Simulation summary

- Ni7InAs2 in I4/mmm: r²SCAN+rVV10 modulus of rigidity 54 GPa, modulus of elasticity 148 GPa
- copper zinc gallium telluride (CuZn2GaTe4) in No. 121: r²SCAN+rVV10 maximum directional lattice thermal conductivity at 300 K from the Boltzmann transport equation with r2SCAN 13.18 W/mK
- WAl intermetallic in No. 221: r2SCAN meta-GGA D_calc 11.58 g/cm³, signed distance to the hull of all other phases (positive above) 505 meV per atom, cohesive energy (E_coh) 5.42 eV/atom, electronic DOS g(EF) 1.12 per eV per atom
- Ca2Si5N8 in Cc: r2SCAN meta-GGA BTE-calculated LTC along the a axis at 300 K using r2SCAN 7.00 W/mK, b-axis lattice thermal conductivity at 300 K from the Boltzmann transport equation with r2SCAN 4.45 W/mK, r2SCAN BTE lattice thermal conductivity along c at 300 K 7.51 W/mK, phonon MFP at 50% of cumulative κL at 300 K from the Boltzmann transport equation with r2SCAN 69.1 nm, direction-averaged phonon thermal conductivity of the isotopically pure crystal at 300 K from the Boltzmann transport equation with r2SCAN 6.30 W/mK, four-phonon contribution to the total scattering rate of heat-carrying phonons at 300 K (BTE, r2SCAN) 8.2 %
- BaMgTe2 in Pnma: HSE06 hybrid DFT calculated minimum direct band gap 2.34 eV
- LiVO(PO4)·2H2O in No. 64: r²SCAN+U (remark: the magnetic order is undecided) maximum local moment m_max 0.71 μ_B, μ_0M_s 0.09 T, E(lowest non-FM order) − E(FM) 0.0 meV per magnetic atom
- titanium platinum nitride (Ti3PtN) in No. 63, (011) face: r2SCAN meta-GGA γ_surf 2.16 J/m²
- lithium zinc indium telluride (LiZn2InTe4) in No. 121: r²SCAN+rVV10 heat of formation -0.63 eV/atom